- β-gallium oxide, Li interstitial complexed with In replacing Ga, charge +1, on the Ga site with 6 O at 1.94 to 2.07 Å, atom: O with 1 Li at 1.81 Å, 2 Ga at 1.86 to 2.02 Å and 1 In at 2.12 Å, 1.8 Å from the defect: r²SCAN Bader charge of O (ground state) -1.33 e, change in the Bader charge of O (from the perfect crystal) -0.03 e
- adsorbed NH2 on the (100) surface of iridium, 1.19 nm² cell: optB88-vdW//rev-vdW-DF2 mean formation energy per adsorbate (10.1 per nm², against NH3(g) and H2(g)) -0.48 eV, mean formation energy per adsorbate (11.8 per nm², against NH3(g) and H2(g)) -0.32 eV, mean formation energy per adsorbate (13.4 per nm², against NH3(g) and H2(g)) -0.19 eV
- amorphous Ga-Zn oxide (Ga:Zn = 2:1), O atom (bonded to 2 Ga and 1 Zn; 2.92 Å from the defect) at an O vacancy (charge 0; the missing O was bonded to 3 Ga; nearest metals Ga at 1.6 Å, Ga at 1.7 Å, Zn at 3.4 Å, Zn at 3.4 Å and Ga at 3.5 Å): r²SCAN (remark: not checked against measurements; a learned potential made the glass; includes a lasting rearrangement of the glass; with the core hole its sign may differ) initial-state O 1s binding-energy shift (relative to its element's mean in the defect-free film) -0.24 eV, initial-state O 1s binding-energy shift (relative to the same atom without the defect) -0.01 eV
- Si-rich a-SiN:H with 13 at.% H (Si52N56H16 model), one triplet O2 molecule, at one cell's lowest site, centred 2.04 Å from the nearest atom of the undisturbed glass, closest contact O to H 2.13 Å, at rest: r2SCAN+rVV10 (remark: the glass is a bond-switching model; the search can miss sites where the gas takes an electron or reacts) harmonic wavenumber of the guest with the glass held still (highest mode) 1570 cm-1, harmonic wavenumber of the guest with the glass held still (2nd highest mode) 200 cm-1, harmonic wavenumber of the guest with the glass held still (3rd highest mode) 160 cm-1, harmonic wavenumber of the guest with the glass held still (4th highest mode) 120 cm-1, harmonic wavenumber of the guest with the glass held still (5th highest mode) 100 cm-1, harmonic wavenumber of the guest with the glass held still (6th highest mode) 70 cm-1
- β-Si3N4(0001) with 6.0 F and 6.0 NH per nm², ligand transfer F* + SiCl2(CH3)2 → Cl* + SiFCl(CH3)2, which hands Cl to a top Si atom (originally bonded to 3 N and 1 F), 1.50 nm² cell: transition-state theory on rev-vdW-DF2//r2SCAN+rVV10 (remark: r2SCAN+rVV10 missed its lab check on barriers) log10 of the rate of crossing the barrier in s⁻¹ (from the gas at 1 Torr, per free site, 150 °C) -22.0, log10 of the rate of crossing the barrier in s⁻¹ (from the gas at 1 Torr, per free site, 250 °C) -17.8, log10 of the rate of crossing the barrier in s⁻¹ (from the gas at 1 Torr, per free site, 350 °C) -14.9, log10 of the rate constant of crossing the barrier in s⁻¹ (from the adsorbed state, 150 °C) -13.9, log10 of the rate constant of crossing the barrier in s⁻¹ (from the adsorbed state, 250 °C) -9.1, log10 of the rate constant of crossing the barrier in s⁻¹ (from the adsorbed state, 350 °C) -5.8
- Au(111) + 1.1 O/nm² (adsorbed on the bare surface), 0.87 nm² cell: RPBE//r2SCAN+rVV10 (remark: r2SCAN+rVV10 missed its lab check on level shifts) work function 5.18 eV, change in work function from the unmodified surface 0.19 eV
- rock-salt lead selenide, Cr interstitial: DD-RSH-CAM (remark: a lower state may be missing; a charge may not be stable; this method missed its lab check on levels) zero phonon line (electron capture at charge +2) 0.29 eV, relaxation energy (electron capture at charge +2) 0.28 eV, mean phonon energy (electron capture at charge +2) 15 meV, lower bound on the Huang Rhys factor (electron capture at charge +2) 19.2, classical barrier to nonradiative capture (electron capture at charge +2) 0.00 eV
- ordered Hf0.5Zr0.5O2 [Pc, #7], Ga replacing Hf complexed with Al replacing Hf, polar orthorhombic phase, Hf and Zr in alternate (001) planes, charge -1, spin 1/2, about C1 symmetry, nucleus: Al with 6 O at 1.85 to 2.04 Å, part of the defect, 1.85 Å from the atom with the most spin: HSE06 (remark: this charge is never the stable one; the isotropic part lacks core polarization) principal ²⁷Al hyperfine value (smallest in size) -28.4 MHz, principal ²⁷Al hyperfine value (middle in size) -32.3 MHz, principal ²⁷Al hyperfine value (largest in size) -32.4 MHz
- diamond-cubic Ge [Fd-3m], Sb on Ge's site next to a vacancy of Ge, in its lowest form at each charge: r²SCAN (remark: the spin is unsure) transition level above valence band (0/-1) 0.06 eV, pressure coefficient of the transition level's height above the valence band (0/-1) 0 meV/GPa, pressure coefficient of the transition level's depth below the conduction band (0/-1) 47 meV/GPa
- reaction Al(Me-amd)(C2H5)2* → Al(Me-amd)(C2H5)* + C2H5* on Al-terminated NiAl(100), Me-amd: N,N'-dimethylacetamidinate: harmonic transition-state theory on RPBE//rev-vdW-DF2 (remark: a bond is so stretched that an adsorbate may be little more than its pieces) log10 of the forward rate constant in s⁻¹ (200 °C) 8.2, log10 of the forward rate constant in s⁻¹ (300 °C) 9.0, log10 of the forward rate constant in s⁻¹ (400 °C) 9.6
- reaction MoH2Cp2* → MoHCp2* + H* on Mo(110) precovered with 10.3 CO per nm², 1.75 nm² cell: harmonic transition-state theory on optB88-vdW//rev-vdW-DF2 (remark: the same calculation in rev-vdW-DF2 missed its lab check on clean surfaces' barriers; an adsorbate's ring lies on the surface, and has nearly left its metal; an adsorbed state may be short-lived; may be too fast, as any rise to the separated fragments isn't counted) log10 of the forward rate constant in s⁻¹ (200 °C) 4.4, log10 of the forward rate constant in s⁻¹ (300 °C) 5.8, log10 of the forward rate constant in s⁻¹ (400 °C) 6.8
- wurtzite AlN [P63mc], Si on Al's site next to a vacancy of Al, net spin 2 μB at charge +2 and 3 μB at charge +1, in a metastable form at charge +2: r²SCAN (remark: may be a broken-symmetry spin state; the spin is unsure; the pair isn't bound at some charges; one charge would lose its carrier to a band) mass-weighted displacement ΔQ between the charge states (+2/+1) 1.03 amu^½ Å, largest displacement of an atom between the charge states (+2/+1) 0.12 Å
- adlayer of atomic Al on Al-terminated D023-ZrAl3(110), 1.47 nm² cell: RPBE//rev-vdW-DF2 (remark: not checked against measurements; lies above a mixture of thinner and denser layers in rev-vdW-DF2) mean formation energy per adsorbate (4.1 per nm², against Al(s)) 0.09 eV, mean formation energy per adsorbate (6.1 per nm², against Al(s)) 0.11 eV, mean formation energy per adsorbate (8.2 per nm², against Al(s)) 0.08 eV, mean formation energy per adsorbate (10.2 per nm², against Al(s)) 0.06 eV, mean formation energy per adsorbate (12.2 per nm², against Al(s)) 0.04 eV, mean formation energy per adsorbate (14.3 per nm², against Al(s)) 0.05 eV
- molybdenum disilicide [I4/mmm, #139], cleavage fracture on a (001) plane decorated with Fe_Mo substitutional defects, C11b structure, 2.44 Fe per nm² or 1 per 4 primitive cells of the plane, neutral cell, cut between atomic planes 1.33 Å apart, with Si outermost on both sides: r2SCAN+rVV10 on r2SCAN geometries (remark: not checked against measurements) change in the relaxed work of separation per Fe atom (its segregation energy from the crystal to the new surface, negative if it embrittles) -1.26 eV, relative change in the relaxed work of separation (from the pure crystal's) -9.0 %, relaxed work of separation (both faces together) 4.98 J/m²
- In2O3 in the amorphous state, In atom (bonded to 6 O; 2.69 Å from the defect) at interstitial H (charge -1; as a hydroxyl; nearest metals In at 2.6 Å, In at 2.7 Å, In at 2.7 Å, In at 2.9 Å and In at 3.5 Å): r²SCAN (remark: not checked against measurements; a learned potential made the glass; it may ionize in a larger cell; metals trap two of the electrons, and in HSE06 such forms are almost never as stable as charge +1; includes a lasting rearrangement of the glass; without the cell's charged background, about 0.2 eV higher per unit of positive charge; with the core hole its sign may differ) initial-state In 1s binding-energy shift (relative to its element's mean in the defect-free film) 0.33 eV, initial-state In 1s binding-energy shift (relative to the same atom without the defect) 0.26 eV
- quartz (silica) [P3221, #154], H interstitial complexed with S replacing O, net spin 0 μB at charge +1 and 1 μB at charge 0, in a metastable form at charge 0: HSE06 (remark: one charge is never the lowest (negative U); such values missed their lab check) relaxation energy (charge +1, from the geometry of charge 0) 4.39 eV